{"compound": "RbGdZnSe3", "space_group": "Cmcm", "method": "r²SCAN+rVV10", "formation energy [eV atom⁻¹]": -1.62}
{"compound": "Ba2S2O7", "space_group": "Pm", "method": "r²SCANh", "formation energy [eV atom⁻¹]": -2.45}
{"compound": "K2Cu3(AsO4)3", "space_group": "I-4", "method": "r²SCAN", "formation energy [eV atom⁻¹]": -1.23}
{"compound": "La2MnCo3Si4", "space_group": "C222", "method": "r²SCAN", "formation energy [eV atom⁻¹]": -0.63}